Calculated properties

Formula; Space group; Functional; Remark; Directional harmonic mean hole mass ⟨1/m_h*⟩⁻¹ [m_e]
B2NP; Amm2; r²SCAN+D4; doubtful; 0.450